Computed values

With r²SCAN, we obtain for Fe8Pt6CoPd (P-1) (at 10 GPa) a longest center-to-vertex distance in the Pt coordination polyhedron of 2.770 angstrom and a change in cell volume of -4.266 %.
With r²SCAN, we obtain for V2Pt3 (Immm) (+1.5% biaxial strain in the (100) plane) a longest center-to-vertex distance in the Pt coordination polyhedron of 2.830 angstrom and an ε⊥ (normal to the (100) plane) of -0.757 %.
With GGA-PBEsol, we obtain for Fe2Pt2Ni3 (Cmmm) a longest center-to-vertex distance in the Pt coordination polyhedron of 2.768 angstrom.
With GGA-PBEsol, we obtain for MnPt7 (Cmmm) (-1.5% biaxial strain in the (001) plane) a longest center-to-vertex distance in the Pt coordination polyhedron of 2.812 angstrom and an ε⊥ (normal to the (001) plane) of 1.922 %.